DFT results

| crystal | symmetry | system | functional | result |
|---|---|---|---|---|
| TaWSe3Te | P3m1 | +1.5% shear strain between [0001] and [1-100] | r²SCAN+D3(BJ) | electronic DOS in a window of about ±0.2 eV centered on the Fermi energy 0.490 states/eV per atom; E_strain 0.203 meV per atom; shear stress 0.184 GPa |
| ScTi2RuN | No. 140 | - | rSCAN | electronic DOS in a window of about ±0.2 eV centered on the Fermi energy 0.888 states/eV per atom |